Simulation summary

1. W(110) on TaC(001) (rock salt structure): r²SCAN+rVV10 separation work 3.99 J/m^2, work of adhesion Wad (at most 2γ_metal) 3.99 J/m^2, Young–Dupré contact angle 88.9 degrees, vertical distance across the interface 1.51 angstrom
2. Zr₃GeO₈(001) [I4̄2m]/HfO₂(001) [P4₂/nmc] junction: r²SCAN+rVV10 ideal work of separation (W_sep) 3.36 J/m^2, smallest cross-interface atomic separation 2.13 angstrom, dipole-induced potential shift at the interface -0.430 eV
3. Cu(111) on Mo2C(111) (ζ-Fe2N structure): r²SCAN+rVV10 separation work 3.08 J/m^2, work of adhesion Wad (at most 2γ_metal) 3.08 J/m^2, Young–Dupré contact angle 48.7 degrees, vertical distance across the interface 1.32 angstrom [expt.: Cu on Mo2C: work of adhesion 2.5 J/m² (1373 K, liquid metal, nonreactive, contact angle)]
4. Pt(111) [Fm3̄m]/Na₂PtO₂(011) [Immm] junction: r²SCAN+rVV10 (remark: this method failed a lab check: work of separation) ideal work of separation (W_sep) 1.14 J/m^2